Simulation summary

RPBE on r2SCAN geometries gives Mo diffusing by the vacancy mechanism in AuAl₂ (purple gold) [Fm3̄m, #225] (on Al's site, paired with a vacancy of Al) a m_Mo at the TS of 2.20 μB.